Crystal & Space group & Case & Theory & Result \\
\hline
tetragonal NbF4 & I4/mmm, #139 & ε = +2% along [100], all other strain components zero & r2SCAN+rVV10 & density of states within about 0.2 eV of the Fermi level 0.384 states/eV per atom; energy relative to the unstrained cell 4.556 meV/atom; uniaxial stress, positive in tension 5.619 GPa \\
tetragonal LaNi3Si & P4mm, #99 & using the LaPd3Si cell parameters & hybrid DFT (HSE06) & density of states within about 0.2 eV of the Fermi level 0.557 states/eV per atom \\
rhombohedral Hf3NbN3 & R3m, #160 & - & optB88-vdW & density of states within about 0.2 eV of the Fermi level 0.457 states/eV per atom \\
orthorhombic MgZr3Au2NiAl2 & Amm2, #38 & using the MgZr3Ir2NiAl2 cell parameters & DFT (r2SCAN) & density of states within about 0.2 eV of the Fermi level 0.484 states/eV per atom \\